First-principles data

[PBE] MgZn2O3 [Cmc21]: cell volume per atom = 12.3 A^3/atom
[PBE+U] MgNi11O16 [C222]: cell volume per atom = 10.2 A^3/atom